Formula	Space group	Functional	Enthalpy of formation [eV atom⁻¹]
Sr2Ga2Te5	No. 9	DFT (r2SCAN)	-1.11
Mn2Al3Si2	No. 139	DFT (r2SCAN)	-0.17